First-principles data

compound  symmetry  functional  ρλ product along the least favorable axis [×10⁻¹⁶ Ω m²]
monoclinic KBaBiPoO6  P21/m  DFT-r2SCAN  114